Relaxed structures from a DFT study of Te on As's site next to a vacancy of Ga in GaAs (F-43m)

They can include metastable forms, forms that only their symmetry keeps from distorting, and reference structures, such as a clean host or a free molecule. Many lattices were held, and may come from another functional. Learned potentials proposed many of the starting structures, and made any amorphous part.

A supercell with the defect (107 As, 107 Ga and 1 Te atoms, charge -2), relaxed in r2SCAN:
215
Lattice="0 0 -17.0037 17.0042 0 0 0 -17.0043 0" pbc="T T T"
Ga -0.001 -11.367 -17
Ga 5.663 -11.341 -16.997
Ga 2.831 -8.508 -16.999
Ga 5.675 -5.675 -17.002
Ga 11.341 -5.663 -16.996
Ga 2.881 -2.881 -16.954
Ga 8.508 -2.832 -16.999
Ga 11.367 0.001 -17
Ga 2.755 -14.223 -16.904
Ga 14.222 -2.755 -16.904
As 1.265 -15.722 -15.735
As 15.722 -1.265 -15.735
As 7.08 -15.587 -15.588
As 12.787 -15.593 -15.591
As 4.248 -12.755 -15.59
As 9.925 -12.758 -15.586
As 15.593 -12.787 -15.591
As 1.415 -9.925 -15.587
As 7.086 -9.919 -15.586
As 12.758 -9.925 -15.586
As 4.248 -7.083 -15.585
As 9.919 -7.086 -15.586
As 15.587 -7.08 -15.587
As 1.391 -4.238 -15.562
As 7.083 -4.248 -15.585
As 12.755 -4.248 -15.59
As 4.238 -1.391 -15.562
As 9.925 -1.415 -15.587
Ga 2.748 -16.9 -14.23
Ga 0.081 -14.237 -14.237
Ga 5.657 -14.168 -14.167
Ga 11.361 -14.19 -14.189
Ga 14.19 -11.361 -14.189
Ga 2.835 -11.346 -14.166
Ga 8.507 -11.342 -14.173
Ga 0 -8.505 -14.174
Ga 5.666 -8.502 -14.17
Ga 11.342 -8.507 -14.173
Ga 2.819 -5.66 -14.173
Ga 8.502 -5.666 -14.17
Ga 14.168 -5.657 -14.167
Ga 5.66 -2.819 -14.173
Ga 11.346 -2.835 -14.166
Ga 16.9 -2.748 -14.229
Ga 14.237 -0.081 -14.236
Ga 8.505 0 -14.174
As 4.245 -15.591 -12.758
As 9.924 -15.587 -12.757
As 15.592 -15.592 -12.789
As 1.411 -12.76 -12.76
As 7.087 -12.754 -12.753
As 12.758 -12.758 -12.757
As 4.251 -9.918 -12.752
As 9.921 -9.921 -12.753
As 15.587 -9.924 -12.757
As 1.414 -7.085 -12.751
As 7.084 -7.084 -12.753
As 12.754 -7.087 -12.753
As 9.918 -4.251 -12.752
As 4.246 -4.246 -12.755
As 15.591 -4.244 -12.758
As 1.407 -1.406 -12.789
As 7.085 -1.414 -12.751
As 12.76 -1.411 -12.76
Ga 17.001 -17.001 -11.367
Ga 14.191 -14.191 -11.361
Ga 2.81 -2.81 -11.362
Ga 5.661 -16.996 -11.343
Ga 2.835 -14.166 -11.346
Ga 8.506 -14.173 -11.34
Ga 0.007 -11.345 -11.345
Ga 5.669 -11.338 -11.337
Ga 11.343 -11.343 -11.342
Ga 2.832 -8.502 -11.337
Ga 8.503 -8.503 -11.338
Ga 14.173 -8.506 -11.34
Ga 5.662 -5.663 -11.34
Ga 11.338 -5.669 -11.337
Ga 16.996 -5.661 -11.343
Ga 8.502 -2.831 -11.337
Ga 14.166 -2.835 -11.346
Ga 11.345 -0.006 -11.345
As 1.414 -15.587 -9.927
As 7.086 -15.587 -9.92
As 12.757 -15.587 -9.924
As 4.251 -12.752 -9.918
As 9.921 -12.754 -9.92
As 15.587 -12.757 -9.924
As 1.416 -9.92 -9.92
As 7.085 -9.919 -9.919
As 12.754 -9.921 -9.92
As 4.25 -7.083 -9.92
As 9.919 -7.086 -9.919
As 15.587 -7.086 -9.92
As 12.752 -4.251 -9.918
As 1.416 -4.247 -9.926
As 7.083 -4.25 -9.92
As 4.246 -1.416 -9.926
As 9.92 -1.416 -9.92
As 15.587 -1.414 -9.927
Ga 2.831 -17 -8.509
Ga 8.506 -17.002 -8.505
Ga 0 -14.175 -8.505
Ga 5.668 -14.17 -8.503
Ga 11.342 -14.174 -8.505
Ga 2.832 -11.337 -8.503
Ga 8.504 -11.339 -8.502
Ga 14.174 -11.342 -8.505
Ga 5.666 -8.502 -8.502
Ga 11.339 -8.504 -8.502
Ga 17.001 -8.506 -8.505
Ga 2.829 -5.664 -8.507
Ga 8.502 -5.666 -8.502
Ga 14.17 -5.668 -8.503
Ga 5.664 -2.829 -8.507
Ga 11.337 -2.832 -8.503
Ga 17 -2.831 -8.509
Ga 14.175 0 -8.505
As 4.248 -15.585 -7.085
As 9.921 -15.588 -7.085
As 15.588 -15.588 -7.081
As 1.415 -12.751 -7.087
As 7.085 -12.753 -7.084
As 12.755 -12.755 -7.086
As 4.251 -9.919 -7.084
As 9.92 -9.92 -7.085
As 15.588 -9.921 -7.085
As 1.417 -7.089 -7.089
As 7.085 -7.085 -7.084
As 12.753 -7.085 -7.084
As 4.25 -4.25 -7.086
As 9.919 -4.251 -7.084
As 15.585 -4.249 -7.085
As 1.414 -1.414 -7.089
As 7.089 -1.417 -7.089
As 12.751 -1.415 -7.087
Ga 5.676 -17.001 -5.676
Ga 11.344 -16.997 -5.66
Ga 2.822 -14.171 -5.663
Ga 8.505 -14.171 -5.666
Ga 14.17 -14.17 -5.654
Ga 5.664 -11.341 -5.663
Ga 11.339 -11.339 -5.667
Ga 16.997 -11.344 -5.66
Ga 2.83 -8.507 -5.664
Ga 8.503 -8.503 -5.666
Ga 14.171 -8.505 -5.666
Ga 5.666 -5.667 -5.667
Ga 11.34 -5.664 -5.663
Ga 17.001 -5.676 -5.676
Ga 2.83 -2.83 -5.674
Ga 8.507 -2.83 -5.664
Ga 14.171 -2.822 -5.663
Ga 0.003 -0.003 -5.654
As 4.251 -7.086 -4.251
As 1.419 -4.263 -4.263
As 7.086 -4.251 -4.251
As 4.263 -1.42 -4.263
As 1.394 -15.559 -4.242
As 7.085 -15.585 -4.249
As 12.761 -15.594 -4.243
As 4.248 -12.754 -4.247
As 9.92 -12.754 -4.25
As 15.594 -12.761 -4.242
As 1.417 -9.924 -4.248
As 7.085 -9.92 -4.25
As 12.754 -9.92 -4.25
As 9.92 -7.085 -4.25
As 15.585 -7.085 -4.249
As 12.754 -4.248 -4.247
As 9.924 -1.417 -4.248
As 15.559 -1.393 -4.243
Ga 2.885 -16.95 -2.886
Ga 16.95 -2.885 -2.886
Ga 8.509 -17 -2.831
Ga 5.664 -14.171 -2.821
Ga 11.349 -14.169 -2.833
Ga 2.814 -11.358 -2.814
Ga 8.505 -11.338 -2.831
Ga 14.169 -11.349 -2.833
Ga 5.665 -8.507 -2.829
Ga 11.338 -8.505 -2.831
Ga 17 -8.509 -2.831
Ga 2.83 -5.674 -2.829
Ga 8.507 -5.665 -2.829
Ga 14.171 -5.663 -2.821
Ga 5.674 -2.83 -2.829
Ga 11.358 -2.814 -2.813
Ga 14.23 -16.909 -2.746
Ga 16.909 -14.23 -2.746
As 4.242 -15.559 -1.394
As 9.927 -15.589 -1.414
As 1.412 -12.783 -1.411
As 7.087 -12.751 -1.415
As 12.765 -12.765 -1.409
As 4.248 -9.924 -1.417
As 9.922 -9.922 -1.415
As 15.589 -9.927 -1.414
As 1.415 -7.088 -1.415
As 7.089 -7.089 -1.417
As 12.751 -7.087 -1.415
As 4.262 -4.262 -1.42
As 9.924 -4.248 -1.417
As 15.559 -4.241 -1.394
As 7.088 -1.415 -1.415
As 12.783 -1.412 -1.41
As 15.739 -15.739 -1.257
Te 1.275 -1.275 -1.285
Ga 14.243 -14.243 -0.075
Ga 8.506 -14.175 0
Ga 11.349 -11.349 -0.006
Ga 8.506 -8.506 0.002
Ga 14.175 -8.506 0
Ga 0.003 -5.654 -0.004
Ga 5.654 -0.003 -0.004
